Relaxed structures from a DFT study of N on O's site near the interface of amorphous Al2O3 on amorphous InGaZn4O7

They can include metastable forms and reference structures, such as a clean host or a free molecule. Learned potentials proposed many of the starting structures, and made any amorphous part.

A periodic cell (Al104Ga22In22NO309Zn88, net moment 1 μB), relaxed in HSE06:
546
Lattice="11 11 0 -11 11 0 0 0 25.5228" pbc="T T T"
Zn 3.563 4.382 0.039
Al -7.382 12.343 0.031
Al 3.621 12.345 0.032
Zn 3.567 15.386 0.035
Zn 0.553 1.341 0.177
O -2.437 7.761 0.167
Zn 0.56 12.339 0.18
O -5.491 14.867 0.167
O 5.515 14.887 0.165
O -2.433 18.771 0.17
Al -0.314 4.589 0.325
Zn 2.249 6.971 0.348
Al -0.307 15.584 0.324
Zn -0.48 7.912 0.417
Zn -5.911 8.634 0.366
Zn 5.095 8.642 0.361
Zn 2.246 17.965 0.352
Zn -0.477 18.905 0.425
Ga -4.353 11.496 0.499
Ga 6.648 11.505 0.489
O -3.992 9.729 0.566
O 7.005 9.736 0.562
In -3.427 5.829 0.662
In -3.414 16.836 0.661
O -7.8 8.837 0.769
O 3.204 8.84 0.762
O 3 5.614 1.418
O -4.987 7.204 1.418
O 6.017 7.21 1.414
Zn -2.376 13.295 1.411
Zn 8.622 13.298 1.415
O 3.001 16.609 1.423
O -7.042 12.855 1.69
O 3.96 12.863 1.689
O -0.561 1.555 1.824
O -0.56 12.556 1.824
O -3.227 3.982 2.06
O -0.129 4.479 2.108
O 0.87 7.606 2.088
In -3.251 8.455 2.104
In 7.753 8.46 2.102
O -4.124 12.359 2.105
O 6.871 12.364 2.097
O -3.224 14.979 2.054
O -0.126 15.477 2.108
O 0.873 18.598 2.092
In -5.274 14.192 2.257
In 5.722 14.198 2.26
Zn 4.469 6.524 2.366
Zn 4.465 17.523 2.376
O -2.342 6.59 2.548
O -2.343 17.588 2.545
Zn 1.364 5.705 2.559
Zn -8.629 8.897 2.607
Zn 2.368 8.905 2.598
Zn 1.367 16.699 2.566
Zn -0.281 10.899 2.795
Zn 10.723 10.898 2.793
O -1.463 9.363 2.943
O -1.457 20.36 2.946
O -9.313 10.682 3.042
O 1.683 10.687 3.043
Ga -7.938 11.959 3.05
Ga 3.06 11.963 3.045
Zn 0.339 2.797 3.148
Zn 0.34 13.797 3.151
O -6.12 15.874 3.296
O 4.877 15.877 3.307
Zn -0.511 7.695 3.528
Zn -0.502 18.697 3.534
In -2.061 4.827 3.635
O -7.198 7.914 3.619
O 3.801 7.918 3.605
O -4.041 9.579 3.634
O 6.966 9.585 3.629
In -2.056 15.824 3.628
O 2.183 2.449 3.791
O -6.592 11.014 3.847
O 4.407 11.017 3.837
Zn 6.315 11.645 3.848
O 2.184 13.45 3.792
Zn -4.685 11.639 3.855
O 1.964 5.464 4.433
Zn -5.709 8.94 4.448
Zn 5.292 8.944 4.425
O -5.452 13.54 4.359
O 5.551 13.543 4.359
O 1.963 16.463 4.441
In 3.447 3.861 4.62
Ga -2.36 10.003 4.591
Ga 8.648 10.006 4.59
In 3.444 14.86 4.631
O -0.787 3.397 4.681
O -0.782 14.405 4.68
Zn -5.241 5.717 4.837
O -0.728 11.157 4.784
O 10.282 11.157 4.783
Zn -5.231 16.713 4.821
O 0.924 8.383 4.855
O 0.932 19.38 4.86
O -1.037 6.303 5.013
O -1.037 17.31 5.015
Zn 2.61 7.319 5.057
Zn 2.617 18.311 5.077
Zn -9.968 10.327 5.182
Zn 1.022 10.329 5.186
O -3.417 5.014 5.282
O 7.68 11.425 5.349
O -3.413 16.01 5.274
O -3.33 11.412 5.365
O 6.357 7.364 5.546
O -4.652 7.366 5.566
In 0.392 4.832 5.723
Zn -6.727 11.479 5.731
Zn 4.262 11.47 5.725
In 0.39 15.835 5.734
O -2.076 8.618 5.772
O -2.07 19.629 5.783
Ga -2.877 6.856 5.911
Zn -1.582 12.53 5.946
Zn 9.423 12.538 5.936
Ga -2.868 17.857 5.896
O -6.355 15.64 6.07
O 4.642 15.637 6.085
O -5.914 9.74 6.208
O 5.098 9.744 6.184
O -8.583 11.229 6.202
O 2.41 11.229 6.206
In -4.547 14.215 6.179
In 6.449 14.22 6.182
In -0.256 7.947 6.582
In -0.247 18.946 6.589
O 1.804 3.584 6.671
O 1.804 14.589 6.678
O 3.252 7.738 6.825
O 3.255 18.721 6.847
Zn -4.363 10.791 6.929
Zn 6.636 10.81 6.903
Zn 1.519 1.66 7.029
O -5.618 12.455 7.031
O 5.375 12.46 7.019
Zn 1.52 12.665 7.037
O -2.808 13.459 7.147
O 8.191 13.453 7.149
Zn -5.658 8.132 7.246
Zn 5.326 8.131 7.212
O 0.558 6.168 7.399
Zn -8.21 9.586 7.44
O 0.561 17.167 7.414
O 0.733 9.478 7.484
Zn 2.761 9.588 7.451
O 0.759 20.464 7.492
O -0.295 1.466 7.603
O -0.297 12.477 7.604
O -2.274 6.898 7.732
O -2.271 17.895 7.72
Zn 4.693 5.125 7.949
Zn 4.682 16.119 7.971
Zn 2.328 6.784 8.197
O -4.743 15.047 8.183
O 6.254 15.045 8.191
Zn 2.328 17.794 8.238
O 6.766 9.656 8.441
Ga 1.965 3.83 8.524
O -5.401 6.752 8.548
O 5.602 6.764 8.527
O -4.215 9.623 8.461
Ga 1.971 14.84 8.531
Zn -1.294 2.855 8.551
Zn -6.762 12.188 8.589
Zn 4.241 12.196 8.578
Zn -1.294 13.864 8.559
Zn 0.037 10.837 8.652
Zn 0.061 21.827 8.651
Zn -3.695 5.634 8.842
Zn -4.002 13.374 8.805
Zn 6.998 13.376 8.806
Zn -3.687 16.626 8.828
Zn -0.774 5.724 8.92
O -7.156 10.301 8.924
O 3.836 10.313 8.916
O -8.447 13.122 8.907
O 2.563 13.129 8.903
Zn -0.747 16.727 8.955
O 3.117 5.128 9.086
In 8.32 8.505 9.11
O 3.118 16.124 9.12
In -2.642 8.5 9.183
O 0.386 4.036 9.402
O -2.219 4.46 9.351
O 0.399 15.021 9.427
O -2.206 15.474 9.353
O -1.489 10.142 9.716
O 9.506 10.109 9.671
O 2.325 7.777 9.792
O -5.307 12.411 9.934
O 5.694 12.407 9.935
O 2.374 18.734 9.863
Zn -5.29 10.238 10.095
Zn 5.689 10.238 10.077
O 8.564 13.037 10.095
O -2.438 13.053 10.091
O -0.604 7.145 10.229
O -9.833 10.961 10.277
O 1.174 10.987 10.263
O -0.531 18.124 10.272
O -3.461 7.078 10.441
Zn -5.464 7.276 10.409
Zn 5.54 7.287 10.389
O -3.456 18.093 10.405
In -8.146 9.611 10.69
In 2.844 9.625 10.681
Ga 8.54 11.338 10.773
Ga -2.438 11.385 10.837
Ga 1.045 7.303 10.976
In -8.846 12.687 11.003
In 2.153 12.705 10.99
Ga -2.568 3.682 11.107
Zn 3.503 5.109 11.143
Ga -2.577 14.692 11.12
Ga 1.106 18.259 11.069
O -6.231 8.84 11.247
O 4.745 8.84 11.224
Zn 3.48 16.103 11.233
Zn 0.374 4.388 11.376
Zn -0.21 10.012 11.414
O -3.817 10.383 11.377
O 7.165 10.356 11.355
Ga -5.594 13.476 11.397
Ga 5.412 13.455 11.409
O -4.397 14.904 11.354
O 6.622 14.868 11.392
Zn 0.404 15.414 11.392
Zn -0.229 20.936 11.388
O -7.295 14.199 11.478
O 3.718 14.181 11.506
Zn -2.012 17.959 11.723
Zn -2.018 6.933 11.78
O -7.485 11.313 11.793
O 3.493 11.319 11.818
O -1.414 4.939 11.869
O 1.695 5.792 11.944
O 4.935 6.152 11.927
O -1.401 15.949 11.858
O -6.049 6.138 11.958
O 1.195 8.811 12.009
O 1.206 19.808 12.046
O 0.672 2.632 12.104
O 1.722 16.772 12.063
O -1.221 11.445 12.198
O 9.723 11.362 12.16
O 0.729 13.671 12.157
O -1.589 8.651 12.65
O -1.581 19.636 12.662
Zn -4.541 5.288 12.795
Zn -4.54 16.312 12.773
O -2.546 13.666 12.906
O -2.468 2.698 12.973
Zn -6.246 7.859 12.987
Zn 4.743 7.87 12.97
Zn -3.236 9.601 13.043
Zn 7.77 9.602 13.034
Ga -0.799 1.877 13.071
O -5.355 12.632 13.121
O 5.651 12.617 13.147
Ga -0.817 13.005 13.139
Al 4.114 11.529 13.425
Al -6.873 11.563 13.401
O -2.998 6.209 13.648
O -3.017 17.241 13.626
Zn 0.034 8.608 13.682
Zn 0.04 19.577 13.702
Al 1.98 6.094 13.775
Zn -1.339 16.311 13.815
Zn -1.493 5.043 13.869
O 3.016 7.526 13.861
O 3.032 18.553 13.89
Al 2.039 17.085 14.036
O -4.645 8.325 14.128
O 6.345 8.36 14.084
Ga 7.142 13.389 14.143
Ga -3.915 13.458 14.115
Zn 1.578 13.719 14.143
Zn 4.327 14.247 14.092
Zn -6.756 14.33 14.07
Zn 1.491 2.713 14.226
O -7.843 12.733 14.159
O 2.753 15.445 14.243
O 2.679 4.537 14.256
O 0.353 6.751 14.265
O -6.767 10.024 14.346
O 4.21 9.984 14.349
O 3.19 12.675 14.271
O -4.867 15.094 14.328
O 0.254 17.671 14.266
O 0.179 1.196 14.39
O 0.208 12.287 14.426
O -0.458 14.761 14.398
O 6.204 15.045 14.354
O -0.244 3.851 14.484
O -3.783 10.647 14.623
O 7.21 10.669 14.617
O 1.246 9.67 14.822
O 1.248 20.633 14.841
Al -8.133 8.944 14.949
Al 2.835 8.9 14.944
Al -3.398 7.33 14.99
Al -3.477 18.316 14.98
Al 5.782 9.782 15.25
Al -5.206 9.778 15.266
Al -10.647 10.99 15.57
Al 0.389 11.04 15.562
O -1.91 7.954 15.775
O -3.235 12.926 15.77
O 7.884 12.889 15.793
O -2.037 18.821 15.888
O 4.257 5.686 16.048
Al -0.04 6.822 16.034
O 9.705 10.396 15.952
O -1.281 10.523 15.983
Al -2.888 11.228 15.988
Al 8.127 11.167 16.009
O 4.375 16.704 16.02
O 1.885 17.03 16.012
Al -0.228 14.777 16.113
Al -5.157 15.789 16.062
Al 5.893 15.774 16.059
Al 0.251 17.7 16.085
Al 0.035 4.126 16.215
Al 2.922 4.405 16.206
O -6.405 14.246 16.159
O 4.59 14.246 16.175
Al 2.993 15.436 16.157
O -4.303 17.4 16.203
O 1.636 3.086 16.256
N 1.398 5.652 16.321
O -4.12 6.385 16.28
O 1.507 14.277 16.263
O -1.207 5.569 16.454
O 3.113 8.343 16.575
O -7.818 8.439 16.596
O -5.667 11.181 16.567
O 5.344 11.183 16.551
O -0.853 16.43 16.609
O -4.645 8.914 16.715
O 6.282 8.892 16.694
O -3.669 4.147 16.982
Al -1.284 9.068 16.98
O -3.599 15.201 16.964
Al -1.286 19.948 16.974
O 0.286 8.264 17.083
O -10.114 11.462 17.099
O 0.934 11.571 17.062
Al -6.168 12.797 17.129
Al 4.876 12.793 17.143
O 0.328 19.193 17.06
O -0.986 3.097 17.227
O -1.165 13.902 17.246
Al 3.482 17.505 17.397
Al -2.603 5.437 17.511
Al 3.515 6.453 17.487
Al 1.646 13.024 17.538
Al -3.05 13.575 17.523
Al 8.089 13.623 17.478
Al 1.605 1.929 17.56
Al -2.407 16.357 17.559
O 7.737 10.925 17.732
O -3.268 11.023 17.731
Al 6.407 7.447 17.782
Al -4.621 7.498 17.83
Al 1.888 8.624 17.832
Al 1.917 19.678 17.831
O 3.077 15.733 17.939
O 3.117 4.696 18.007
Al 6.073 10.226 17.97
Al -4.923 10.272 17.988
O -7.709 12.499 17.964
O 3.305 12.542 17.953
O 6.21 13.32 18.228
O -4.833 13.369 18.21
O -6.015 6.59 18.444
O 5.025 6.561 18.476
O -3.217 17.59 18.539
O -3.29 6.638 18.631
O 2.388 18.205 18.618
O 2.408 7.189 18.65
O -1.543 9.453 18.689
O -1.486 20.425 18.675
O 2.208 10.02 18.825
O -8.763 10.026 18.876
O 8.911 12.87 18.939
O 1.094 13.954 18.926
O 1.136 2.917 18.954
Al -0.759 3.141 19.057
O -1.911 4.579 19.07
O 6.006 8.81 19.087
O -5.046 8.851 19.089
O -2.218 12.916 19.085
Al -0.799 14.076 19.105
O -1.824 15.581 19.114
Al 8.96 11.126 19.204
Al -2.068 11.159 19.248
Al 3.321 11.321 19.233
O 5.079 11.11 19.311
O -5.891 11.163 19.347
Al -7.654 11.335 19.284
Al 2.511 4.144 19.537
Al 2.515 15.198 19.497
Al -5.254 14.096 19.739
Al 5.745 14.102 19.711
O -4.572 4.699 20.064
O 1.129 5.286 20.074
Al -5.822 5.941 20.075
Al 5.188 5.925 20.11
O 0.724 8.413 20.149
Al -1.002 8.502 20.06
O -7.043 14.083 20.146
O 3.948 14.116 20.108
O -4.546 15.693 20.07
O 1.131 16.299 20.072
Al -0.993 19.511 20.077
Al -2.839 5.634 20.156
Al -2.829 16.634 20.15
O 0.728 19.408 20.175
Al 2.017 6.95 20.347
O 10.688 11.244 20.282
O -0.329 11.262 20.261
Al 2.019 17.964 20.333
Al -9.811 10.139 20.446
Al 1.173 10.146 20.412
O -1.651 6.986 20.468
O 7.78 10.856 20.544
O -1.694 18.012 20.464
Al -5.969 8.646 20.581
Al 5.057 8.637 20.57
O -3.239 10.815 20.567
O 3.56 16.583 20.636
O 3.571 5.564 20.665
Al 6.11 11.344 20.825
O -8.543 11.414 20.814
O 2.446 11.41 20.775
O -0.489 3.051 20.918
Al -4.884 11.346 20.884
O -0.467 14.027 20.943
O -7.693 8.333 20.983
O 3.327 8.325 20.981
O 5.91 13.063 21.135
O -5.155 7.163 21.191
O 5.861 7.152 21.208
O -5.065 13.072 21.17
Al 0.547 4.373 21.429
Al 0.565 15.364 21.422
Al -0.257 1.45 21.646
O -1.482 9.184 21.642
O 5.321 9.99 21.648
O -5.705 9.988 21.668
Al -0.25 12.428 21.669
O -1.49 20.193 21.65
Al 4.275 13.629 21.838
Al -6.705 13.615 21.872
O 2.161 3.776 22.043
O -2.646 5.56 22.026
O 2.179 14.769 22.04
O -2.629 16.549 22.023
O 1.831 6.64 22.143
O 1.834 17.636 22.14
Al -1.972 7.301 22.186
Al -2.585 10.487 22.229
Al 8.419 10.515 22.218
Al -1.979 18.299 22.191
O -10.041 10.062 22.38
O 0.945 10.08 22.352
Al 3.276 5.327 22.517
O -1.759 12.129 22.529
O 9.242 12.152 22.523
Al 3.278 16.333 22.504
Al -8.653 11.32 22.596
Al 2.354 11.317 22.565
Al -8.026 8.063 22.748
Al 2.986 8.063 22.745
O -7.034 12.142 22.791
O 3.963 12.146 22.756
O -6.289 15.071 22.839
O 4.711 15.077 22.818
O 1.062 1.623 22.921
O 1.076 12.616 22.925
O -0.234 4.827 22.963
O -3.369 7.936 23.005
O 7.635 7.921 23.027
O -4.158 11.319 22.995
O 6.85 11.328 22.998
O -0.219 15.818 22.959
Al -5.026 7.215 23.08
Al 5.975 7.213 23.095
O -6.789 6.822 23.162
O 4.211 6.817 23.174
Al -2.062 4.599 23.343
O -0.566 7.497 23.272
Al -2.046 15.588 23.339
O -0.565 18.493 23.267
Al -0.379 9.309 23.364
Al -5.933 10.556 23.392
Al 5.078 10.573 23.369
O -3.442 14.381 23.406
O 7.55 14.387 23.402
Al -0.385 20.308 23.371
O -7.737 9.839 23.49
O 3.26 9.849 23.473
Al -3.098 12.66 23.546
Al 7.904 12.669 23.547
Al 0.816 17.356 23.647
Al 0.814 6.36 23.651
Al 1.638 3.265 23.763
Al 1.649 14.264 23.761
O -2.031 9.945 23.891
O 8.968 9.958 23.887
Al -4.956 15.212 24.015
Al 6.036 15.22 24.002
O 2.271 5.089 24.09
O -5.243 8.863 24.088
O 5.753 8.872 24.079
O 2.278 16.088 24.086
O -4.464 5.88 24.215
O 1.938 7.872 24.211
O -4.466 16.873 24.228
O 1.935 18.865 24.216
Al -3.298 8.888 24.547
Al 7.705 8.9 24.546
O -8.001 13.731 24.763
O 3.013 13.731 24.757
Al -8.883 9.566 24.996
Al 2.124 9.574 24.991
O 0.381 3.166 25.084
O -1.929 4.75 25.123
O 0.303 9.542 25.073
O -5.951 11.405 25.086
O 5.051 11.417 25.07
O 0.391 14.162 25.084
O -1.921 15.747 25.12
O 0.297 20.533 25.084
O -2.984 12.472 25.269
O 8.022 12.481 25.269
O 0.344 6.157 25.418
O 0.347 17.153 25.416
O -8.829 11.318 25.485
O 2.179 11.317 25.503
